DFT results

- Sc3RuCo2Ga3 (P-62m, hexagonal): SevenNet-l3i5 (machine-learned potential) volume 15.8 Å³ per atom